When GaAuMn (space group P63/mmc, #194) is calculated with DFT-PBEsol, the mass density is 11.71 g/cm3, the average nearest-neighbour interatomic distance is 2.601 Å, the a-axis lattice constant is 4.361 Å, the unit-cell parameter c is 5.535 Å and the mean distance d_avg of the 11 nearest atoms from the Au site is 2.757 Å.